* β-aluminium titanate (Cmcm, orthorhombic), iron-for-titanium substitution (Fe_Ti), 1 of 6 replaced: HSE06 substitution energy 6.23 eV
* stannite-type CZGSe, phosphorus-for-selenium substitution (P_Se), 1 of 16 replaced: r2SCAN+D3(BJ)+SOC (remark: doubtful: it includes the strain energy of another functional's geometry) substitution energy 0.72 eV